Calculated properties

LuYO₃ [P6₃/mmc]
functional: r²SCAN+rVV10
magnetization M: 0.00 μB per atom

NiCoCrNbO6 [R-3], (0001) surface, sites: 1
functional: the study of adsorption in the RPA (on RPBE's orbitals and r²SCAN+rVV10's structures)
adsorption energy of CO in the random phase approximation: -0.99 eV

Zn₂RuCl₆ [C2/m]
functional: HSE06
computed energy gap: 3.64 eV

Ti4Hg2SiC2 [P63/mmc], (0001) surface, slab: large
functional: RPBE
ΔE_O (RPBE): 1.84 eV